DFT results

According to DFT-r2SCAN, N impurity in the Σ5 (001) twist GB of fcc Rh (one solute atom per 0.72 nm²) (remark: this method missed its lab check) has a minimum segregation energy over all sites, relative to an interstitial site in bulk Rh (negative if bound) of -1.03 eV.